Calculated properties

ordered FrZn0.5Cd0.5Sb0.25As0.75 in Imm2, #44 by HSE06 → energy relative to the composition-weighted average of Fr2ZnCdAs2 and Fr2ZnCdSb2 in their P-6m2 forms 25.59 meV per atom